Simulation summary

| formula | symmetry | case | theory | remark | result |
|---|---|---|---|---|---|
| (100)-oriented TaNb$_4$W$_4$ surface | No. 139 | - | r²SCAN | - | surface energy 3.23 J/m2 |
| BaS$_4$O$_{13}$ | No. 15 | - | r²SCAN | - | energy of formation -1.61 eV/atom |
| (10$\bar{1}$1)-oriented Ba$_8$La$_{15}$LuO$_{32}$ surface | No. 166 | - | r²SCAN | may be polar | surface energy 1.04 J/m2 |
| NbSi | No. 71 | - | r²SCAN | - | bulk modulus 172 GPa |
| YMg3Ru | Pnma | (101) surface, slab: large | the study of adsorption in BEEF-vdW (on RPBE's structures) | - | spread of the adsorption energy of OH over BEEF-vdW's ensemble 0.32 eV |
| RuSi$_2$ | No. 64 | Li in an interstitial position (Li$_\text{i}$) | r²SCAN | - | volume that one added Li atom takes up 8.8 Å³; change of the cell's net moment with one Li atom added 0.00 μB |
| Sr$_3$Al$_2$N$_4$ | No. 52 | - | r²SCAN | - | shear modulus 49 GPa; Young's modulus 126 GPa |
| AgZn$_3$InS$_5$ | No. 1 | - | r2SCAN+U, scaled to measurement | - | energy of Mn²⁺'s emission from r2SCAN+U 2.10 eV |
| AgAlSiSe4 | I-4 | - | HSE | - | calculated band gap 2.94 eV |
| Sc4Te2Se | R-3m | - | r²SCAN | - | shear modulus 31 GPa; Young's modulus 81 GPa |
| MAX-phase Zr$_2$InN | - | - | r²SCAN | - | mean linear thermal expansion at 300 K in the full quasi-harmonic approximation by r2SCAN 8.5 10⁻⁶/K; share of the positive part of the expansion at 300 K that modes with a negative Grüneisen parameter cancel, by r2SCAN 0.00 % |
| BaSr$_4$Au$_2$O$_8$ | No. 139 | - | r2SCAN (on a learned potential's structures, which DFT didn't relax again where its forces were small, with any size correction from that potential's own relaxations) | - | migration barrier for interstitial Cu along the easiest path 1.36 eV |
| Ti2Nb3B6 | Cmmm | - | r²SCAN | - | density 6.34 g/cm³; energy above competing phases 19 meV/atom; cohesive energy 6.90 eV/atom; states at Fermi level 0.20 per eV per atom |
| Er$_5$Au$_2$Bi | No. 140 | - | r2SCAN+rVV10 | - | energy of formation -0.82 eV/atom |
| BiSbS$_3$ | No. 62 | - | r2SCAN+D4 | - | bulk modulus 32 GPa |
| RbAgBi$_2$O$_4$ | No. 12 | - | r²SCAN | - | bulk modulus 27 GPa |
| NaHoTe$_2$ | No. 166 | - | r2SCAN+rVV10 | - | energy of formation -1.56 eV/atom |
| YIrSn | No. 62 | - | r²SCAN | - | density 10.43 g/cm³; energy above competing phases -73 meV/atom; cohesive energy 5.72 eV/atom; states at Fermi level 0.47 per eV per atom |
| CeMgN$_2$ | No. 166 | - | r²SCAN | - | energy of formation -1.27 eV/atom |
| La2RhZn | P21/m | - | r²SCAN | - | energy of formation -0.57 eV/atom |
| anti-K2NiF4-type Ca$_4$Bi$_2$O | - | - | DD-RSH-CAM with spin-orbit coupling | - | calculated band gap 1.01 eV |
| ScIr3B | Pm-3m | (111) surface | r2SCAN+rVV10 | - | work function 5.20 eV |
| LaB$_6$ (lanthanum hexaboride) | No. 221 | (111)-oriented surface | r²SCAN | - | adsorption energy of O by r2SCAN -1.293 eV |
| HfZr3N2 | P-3m1 | - | r²SCAN | - | energy of formation -1.35 eV/atom |